When Ga₃Rh₂NiHf₃ (P6̄2m) is calculated with r2SCAN, the states at the Fermi level is 0.40 per eV per atom.
We ran r2SCAN on Rh8InSb2 (Immm) and found that its states at the Fermi level is 0.73 per eV per atom.
We ran r2SCAN on AlZrRu₂ (P4/mmm) and found that its states at the Fermi level is 0.47 per eV per atom.
When Sn₄Co₂Sc₃ (C2/m) is calculated with r2SCAN, the states at the Fermi level is 0.46 per eV per atom.
We ran r2SCAN on Zn₄Ag₃MgSr₂ (P4̄m2) and found that its states at the Fermi level is 0.56 per eV per atom.
We ran r2SCAN on Sn₃InAu₂ (Ibam) and found that its states at the Fermi level is 0.41 per eV per atom.
We ran r2SCAN+rVV10 on Rb5RuO4 (P4/nmm) and found that its states at the Fermi level is 0.57 per eV per atom.
We ran r2SCAN on SnV₆As (Pm3̄) and found that its states at the Fermi level is 0.79 per eV per atom.